Computed values

Pd2Pt2NiCu3 (P4mm, tetragonal), superlattice period 1 + 1 by EAM (force field) => mean atomic volume 13.0 A^3/atom
Sc4Fe4Si3Ge (Pm) by PET-OMat-S (machine-learned potential) => mean atomic volume 14.9 A^3/atom